At the DFT-r2SCAN level, InGaAlP3 in Cm (remark: doubtful) shows a mean electron mass of 0.36 electron masses.

At the GFN1-xTB (tight binding) level, In₆P₅As in Pmm2 shows a shear modulus (Hill average) of 22.20 GPa, a Young's modulus (Hill average) of 59.79 GPa, a Poisson's ratio (Hill average) of 0.347, a Vickers hardness (empirical estimate) of 3.352 GPa, a longitudinal speed of sound in a polycrystal of 4.468 km/s and a transverse speed of sound in a polycrystal of 2.164 km/s.

According to DFT-HSE06, SrIrSi in P4/nmm has a volume of 24.4 Å³ per atom.

At the HSE12s level, Pb₂MgAs₂ in C2/m shows a calculated band gap of 0.00 eV.